Crystal & Symmetry & Functional & Calculated E$_{gap}$ [eV] \\
\hline
C14H10N4 & P-1 & rVV10 & 2.17 \\
PtTi & R-3m & HISS & 0.00 \\